First-principles data

formula  symmetry  functional  remark  highest-frequency Γ mode without LO–TO splitting [cm-1]
tetragonal AgYLaCa  P4mm  PBEsol  without LO-TO splitting  153